Calculated properties

We ran HSE06 hybrid DFT on HfZr3Ti3In in P-6m2 (superlattice with a 1 + 1 repeat) and found that its calculated E_gap is 0.00 eV.

When Zn4Ga2MgAl in C2/m (2 + 2 superlattice) is calculated with DFT (PBEsol), the calculated E_gap is 0.00 eV.